{"compound": "MgAlB4", "space_group": "Cmmm", "method": "r2SCAN", "spin polarization of the current (negative for minority spin) [%]": 0.00, "minimum directional plasma frequency [eV]": 3.19, "largest plasma energy ħω_p along any direction [eV]": 7.57, "bulk resistivity times mean free path, ρ0λ [10⁻¹⁶ Ω m²]": 20.1, "ρλ figure of merit along the optimum axis [10⁻¹⁶ Ω m²]": 10.2, "ρλ along the worst axis [10⁻¹⁶ Ω m²]": 54.1}
{"compound": "FeCo3Ni4", "space_group": "Amm2, orthorhombic", "method": "r2SCAN", "volume [Å^3/atom]": 10.7}
{"compound": "Cs3GaO3", "space_group": "P21/c, monoclinic", "system": "temperature: 300", "method": "HSE06", "lattice thermal conductivity (LTC) along the highest-LTC direction, HSE06-BTE, 300 K [W/m-K]": 0.62, "direction-averaged LTC in the isotopically pure limit at room temperature (phonon BTE at the HSE06 level) [W/m-K]": 0.50, "4-phonon scattering normalised by total scattering for heat-transporting modes at room temperature (phonon Boltzmann equation, HSE06 hybrid DFT) [%]": 18.5, "mean free path above which phonons carry half of the heat at room temperature (Boltzmann transport, HSE06) [nm]": 2.4, "κph(300 K) along a from HSE06 Boltzmann transport calculations [W/m-K]": 0.50, "phononic thermal conductivity κph parallel to the crystallographic b axis at room temperature from the BTE at the HSE06 level [W/m-K]": 0.45}
{"compound": "Rb4CaO3", "space_group": "Cc, monoclinic", "method": "r2SCAN", "volume [Å^3/atom]": 22.4}